DFT results

crystal  symmetry  case  functional  displacement of Pt from the lattice site [Å]
indium gallium zinc oxide (ZnInGaO4)  R3m, No. 160  Pt dopant on a Zn site, ordered model, charge +2, 2 unpaired electrons  r²SCAN  0.17
carbon (C)  Fd-3m, No. 227  Pt at a substitutional site, charge +2  r²SCAN  0.01
w-aluminum nitride  -  Pt dopant on an Al site, neutral, 3 unpaired electrons  r²SCAN  0.04
c-indium oxide  -  Pt dopant on an In site, S6-symmetric In site, charge +1  r²SCAN  0.00